When Cd2PCl in I-42d is calculated with DFT (r2SCAN), the shear modulus is 9 GPa and the Young's modulus is 26 GPa.

We ran DFT (r2SCAN) on Fe13O20 in P21/c and found that its largest atomic moment is 3.70 μB, its magnetisation is 0.00 T and its lead of parallel spins over the best other order is -364 meV per magnetic atom.

We ran DFT (r2SCAN) on strontium pyroniobate in Cmcm (NM calculation) and found that its energy of formation is -3.20 eV per atom.

When Sn2GeO4 in P42/mbc is calculated with DFT (r2SCAN), the bulk modulus is 80 GPa.